First-principles data

| formula | symmetry | case | method | remark | spectral width of the emission at T = 0 K (h⁺ capture, initial q = -3) [eV] |
|---|---|---|---|---|---|
| monoclinic HfO2 | P21/c | Ag on Hf's site, net spin 1 μB at charge -2 and 0 μB at charge -3 | r2SCAN | the host also self-traps holes; such values missed their lab check | 0.42 |